When Ni2Ge3O6(CO3)2 in C2/m is calculated with hybrid DFT (HSE06), the average altermagnetic spin splitting (HSE06) is 0.068 eV.

We ran r2SCAN+U on BaNi₂TiO₆ in C2/m and found that its total magnetic moment per atom is 0.05 μ_B/atom.

We ran DFT (r2SCAN) on SrCu₃O₃ in P1 and found that its maximum magnetic moment on an individual atom is 0.36 μB, its saturation magnetic polarisation J_s is 0.00 T and its energy by which FM order is favored over the best competing order is -4 meV per magnetic atom.

When Li₄HgS₃ in P4̄m2 is calculated with HSEsol, the formation energy from the elements is -1.15 eV/atom.

We ran DFT (r2SCAN) on Ca7Ni13 in P-6m2 and found that its bulk modulus B is 92 GPa.

When Fe₃O₄F in Cmcm is calculated with DFT (r2SCAN), the crystallographic density D_x is 4.41 g/cc, the energy relative to competing phases is 85 meV atom⁻¹ and the energy of cohesion is 5.04 eV/atom.

When skutterudite BaFe₄Sb₁₂ is calculated with DFT (r2SCAN), the crystallographic density D_x is 7.63 g/cc, the energy relative to competing phases is 49 meV atom⁻¹, the energy of cohesion is 3.13 eV/atom and the DOS at E_F is 0.33 per eV per atom.

When CsHgF2 in P-4m2 is calculated with HSEsol, the theoretical smallest valence-to-conduction band separation at the same k-point is 2.45 eV, the crystallographic density D_x is 5.81 g/cc and the energy relative to competing phases is 79 meV atom⁻¹.

We ran DFT (r2SCAN) on Ti₃MoN₅ in I4̄ and found that its crystallographic density D_x is 5.59 g/cc and its energy of cohesion is 6.27 eV/atom.

When AgCO2F2 in P21/c (start: HSE06) is calculated with spin-polarised G0W0@HSE06, the separation between the conduction band edge and the lowest unoccupied d level in G₀W₀ starting from HSE06 is 0.00 eV.

We ran DFT (r2SCAN) on MgAl₂GeO₆ in R3̄ and found that its bulk modulus B is 232 GPa.

We ran DFT (r2SCAN) on Hf2TiO6 in C2/c (no spin) and found that its average volume per atom is 10.8 Å^3/atom.

When FeOCl (Pmmn) is measured, the density is 3.606 g/cm³ (single crystal, X-ray density). When FeOCl (iron oxychloride) in Pmmn is calculated with r2SCAN+U, the crystallographic density D_x is 3.46 g/cc and the energy relative to competing phases is -7 meV atom⁻¹.

Experiment gives FeS (P63/mmc) a density of 4.84 g/cm³ (NiAs type) and a cohesive energy of 4.14 eV per atom (NiAs type). We ran r2SCAN+rVV10 on NiAs-type iron(II) sulfide and found that its crystallographic density D_x is 4.93 g/cc, its energy relative to competing phases is 80 meV atom⁻¹ and its energy of cohesion is 4.45 eV/atom.

We ran r2SCANh on Dy₃CuSiS₇ in P6₃ and found that its formation energy from the elements is -1.82 eV/atom.

When Sc5Ni2Bi in I4/mcm (no spin) is calculated with DFT (r2SCAN), the formation energy from the elements is -0.47 eV/atom.